Simulation summary

PBEsol predicts that Se substituting for N (site 2 of 4) in TaNbN2 in Pmm2 (1 in 12) has an average DOS within approximately ±0.4 eV of the Fermi level of 0.118 states/eV per atom.